PBEsol run on diffusion of the Si vacancy along the (110) twin boundary in MnP-type NiSi (remark: not checked against measurements) finished: defect segregation energy, E_seg, from the NiSi bulk to the boundary (negative for attraction) = -0.68 eV